We ran HSE06 hybrid DFT on a (100) film of MgScHf (about 8 Å thick, with In for the outermost Mg) and found that its vacuum work function is 3.29 eV. When P replacing As (P_As) (4-fold site) in Ca2Cu4GeAs3 in C222 (1/9 substitution) is calculated with PET-OMat-S (machine-learned potential), the substitution energy E_sub is -0.03 eV. When Cd substituting for Al in Al2B5N7 in Cm (1 in 6) is calculated with MS-B86bl, the calculated max. energy gap near EF is 2.087 eV and the calculated occupied-unoccupied gap is 0.339 eV. When neutral interstitial H (H_i) in Ti6CoGa2 in P-62m (27-site supercell, all Δμ = 0 relative to the elemental phases) is calculated with DFT-LDA (remark: doubtful: it includes the strain energy of another functional's geometry), the E_form is -1.03 eV.